Pt4S3Se5, sheet by TASK (remark: doubtful) → E_vac − E_VBM 6.00 eV
Ti4SnC2Se [No. 187], (11-20)-oriented surface, 8.0 Å film by DFT-LDA → density of states within about 0.2 eV of the Fermi energy 0.528 states/eV per atom